DFT results

crystal  symmetry  functional  remark  result
FeInLa$_{3}$S$_{7}$  No. 173  r²SCAN  -  average on-site plus induced spin moment μ$_{s}$ per Fe 3.91 Bohr magnetons
B$_{2}$FeGeO$_{6}$  No. 2  r2SCAN+U  -  average on-site plus induced spin moment μ$_{s}$ per Fe 4 Bohr magnetons
C$_{10}$H$_{10}$Cl$_{4}$MnN$_{2}$  No. 15  r2SCAN+rVV10  -  average on-site plus induced spin moment μ$_{s}$ per Mn 5 Bohr magnetons
BaF$_{8}$Ni$_{2}$  No. 5  r2SCAN+U  -  average on-site plus induced spin moment μ$_{s}$ per Ni 1 Bohr magnetons
Br$_{6}$FLi$_{4}$Mo  No. 216  r2SCAN+U+rVV10  -  average on-site plus induced spin moment μ$_{s}$ per Mo 3 Bohr magnetons
Pd$_{2}$Pt$_{2}$Rh  No. 12  r²SCAN  -  average on-site plus induced spin moment μ$_{s}$ per Rh 1.13 Bohr magnetons; average on-site plus induced spin moment μ$_{s}$ per Pd 0.36 Bohr magnetons; average on-site plus induced spin moment μ$_{s}$ per Pt 0.43 Bohr magnetons
Co$_{6}$MoV  No. 187  r²SCAN  -  average on-site plus induced spin moment μ$_{s}$ per V 0.94 Bohr magnetons
C$_{4}$H$_{8}$CrO$_{5}$  No. 15  r2SCAN+U+rVV10  -  average on-site plus induced spin moment μ$_{s}$ per Cr 4 Bohr magnetons
CoF$_{6}$Zr  No. 166  r2SCAN+U  -  average on-site plus induced spin moment μ$_{s}$ per Co 3 Bohr magnetons
Br$_{2}$Cs$_{2}$F$_{4}$W  No. 139  r2SCAN+U+rVV10  -  average on-site plus induced spin moment μ$_{s}$ per W 2 Bohr magnetons
O$_{4}$TiV  No. 13  r2SCAN+U  -  average on-site plus induced spin moment μ$_{s}$ per V 1 Bohr magnetons
CsAgV2Cl8  P-3  r2SCAN+U+rVV10  -  average on-site plus induced spin moment μ$_{s}$ per V 2 Bohr magnetons
CuFeLaO$_{6}$  No. 1  r²SCAN  -  average on-site plus induced spin moment μ$_{s}$ per Fe 4.91 Bohr magnetons
Al$_{5}$FeZr  No. 123  r²SCAN  With all its spins parallel, the crystal lies 43 meV per spin above this order in r2SCAN, which is far less than in the model. So its spins don't follow the model, and none of these values can be relied on  average on-site plus induced spin moment μ$_{s}$ per Fe 0.96 Bohr magnetons
Pd$_{3}$Te$_{4}$V  No. 215  r²SCAN  -  average on-site plus induced spin moment μ$_{s}$ per V 1.54 Bohr magnetons
Cl$_{3}$CrTl  No. 62  r2SCAN+U+rVV10  -  average on-site plus induced spin moment μ$_{s}$ per Cr 4 Bohr magnetons
CrSn$_{2}$  No. 70  r²SCAN  -  average on-site plus induced spin moment μ$_{s}$ per Cr 3.26 Bohr magnetons
MnNa$_{6}$S$_{4}$  No. 186  r²SCAN  -  average on-site plus induced spin moment μ$_{s}$ per Mn 5 Bohr magnetons
KCuAsO4  I-4  r2SCAN+U  -  average on-site plus induced spin moment μ$_{s}$ per Cu 1 Bohr magnetons
Sr3IrO6  P21/c  r²SCAN  -  average on-site plus induced spin moment μ$_{s}$ per Ir 2.89 Bohr magnetons
EuRh3B  Pm-3m  r2SCAN+U  -  average on-site plus induced spin moment μ$_{s}$ per Eu 5.97 Bohr magnetons
Cl$_{4}$CuLi$_{2}$  No. 12  r2SCAN+U  -  average on-site plus induced spin moment μ$_{s}$ per Cu 1 Bohr magnetons
AsBaMnO$_{6}$  No. 149  r²SCAN  -  average on-site plus induced spin moment μ$_{s}$ per Mn 1.99 Bohr magnetons
MnSe$_{5}$Zn$_{4}$  No. 160  r²SCAN  -  average on-site plus induced spin moment μ$_{s}$ per Mn 4.87 Bohr magnetons